Computed values

crystal  system  functional  remark  F 1s XPS peak shift on the binding-energy scale (zero at F bonded to S in gas-phase SF$_{4}$, with its heavy neighbor 1.66 Å away) [eV]
amorphous HfO2 with 6.7 OH per nm²  F atom (bonded to S, and to Hf of the surface) of intact adsorbed SF4, coverage 0.84 per nm²  PBEsol ΔSCF on r2SCAN+rVV10 geometries  not checked against measurements; one small patch, and a learned potential made the glass  -2.81